La2O3 (P6/mmm), -1% isotropic strain within the (0001) plane by DFT (LDA) -> average ε∞ 3.736, long-wavelength index of refraction (isotropic average) 1.933 [expt.: unstrained La2O3 (P-3m1): electronic permittivity 4 (from refractive index squared); unstrained La2O3 (phase not stated): refractive index 1.88 (at 525 nm, approximate, for 500-550 nm)]
YGaO3 (P3m1) by DFT-PBE (remark: doubtful) -> average ε∞ 4.778, long-wavelength index of refraction (isotropic average) 2.186